formula & symmetry & case & functional & electron work function [eV] \\
\hline
V$_2$Mo$_2$C$_3$ (vanadium molybdenum carbide) & C2/m, monoclinic & (101) surface plane & r²SCAN & 4.27 \\